Computed values

At the r2SCAN+D3(BJ) level, a sheet of Sb6S4Te5 in Cm (2 layers) shows an avg. NN distance rNN of 2.786 Å, a height difference Δz between the highest and lowest atoms of 17.40 Å and an average layer-to-layer distance of 10.03 Å.
At the HSE06 hybrid DFT level, La incorporated on the Eu sublattice in CsEuF3 in No. 221 (1/8 substitution) (remark: doubtful: it includes the strain energy of another functional's geometry) shows an energy of substitution of 1.31 eV.
At the r2SCAN meta-GGA level, neutral Pt on the Se site (site 2 of 3) in a sheet of PtTa2Se6 (27-atom supercell) shows an electronic density of states near the Fermi level (within about 0.4 eV) of 0.154 states/eV per atom.
At the r2SCAN meta-GGA level, a neutral Cu vacancy (7-fold site) in MgCuAs in P3m1 (54-atom cell) (remark: doubtful: the average over energy may be far from the value at the Fermi level itself, and can even change the other way) shows an electronic density of states near the Fermi level (within about 0.4 eV) of 0.070 states/eV per atom.